PET-OMat-S (machine-learned potential) predicts that S substituting for As (site 4 of 6) in InAl4BAs6 (space group P3m1) (1 in 24) has an energy of substitution of -0.20 eV.
LDA predicts that Pu-site Hf in Zn2Pu (space group Fd-3m) (1 in 8) (remark: doubtful: it includes the strain energy of another functional's geometry) has an energy of substitution of 0.06 eV.
MS-PBEl predicts that Cr substituting for V in WVS4 (space group P-3m1) (1 in 6) (remark: doubtful: it includes the strain energy of another functional's geometry) has an energy of substitution of 1.11 eV.
GGA-PBEsol gives Te-site S in AlCuSeTe (space group Cc) (1 in 10) an energy of substitution of -0.90 eV.
r2SCAN+rVV10 gives Ta-site Zn in D022 tantalum trialuminide (1 in 9) an energy of substitution of 2.49 eV.
GGA-PBEsol gives Sb-site Ge in La3SbO3 (space group P-1) (1 in 4) (remark: doubtful) an energy of substitution of 1.28 eV.
SevenNet-0+D3(BJ) (machine-learned potential) predicts that Ge-site Se (6-fold site) in monoclinic CaGe2O5 (1 in 8) has an energy of substitution of 4.77 eV.
GGA-PBEsol gives Ti-site Zr in Co3Ti2Si (space group P63/mmc) (1 in 12) an energy of substitution of 0.08 eV.
GGA-PBEsol predicts that Sc-site Ta in Pd8Sc2Te (space group P4/mmm) (1 in 6) has an energy of substitution of 1.38 eV.
optPBE-vdW gives Hg substituting for In in PdAu3In (space group C2/c) (1 in 6) (remark: doubtful: it includes the strain energy of another functional's geometry) an energy of substitution of 0.87 eV.
r²SCAN gives Ru-site Mn in Ru12W (space group Im-3) (1 in 24) an energy of substitution of -0.32 eV.
HSE06 predicts that Si-site Zn in Cu2HfSi2 (space group I4/mmm) (1 in 10) has an energy of substitution of -0.04 eV.
GAM predicts that Bi-site Zn in BiBa2SbO6 (space group C2/m) (1 in 4) (remark: doubtful: it includes the strain energy of another functional's geometry) has an energy of substitution of 1.08 eV.
MACE-MPA-0+D3(BJ) (machine-learned potential) predicts that Hf-site Nb (site 1 of 2) in SnHfS4 (space group P3m1) (1 in 6) has an energy of substitution of 2.28 eV.
GGA-PBEsol gives Mg-site In in AlRh2Mg (space group P4/mmm) (1 in 8) an energy of substitution of -0.22 eV.
LDA gives Zr-site Ba in zirconium oxide (space group Pca21) (1 in 16) (remark: doubtful: it includes the strain energy of another functional's geometry) an energy of substitution of 7.51 eV.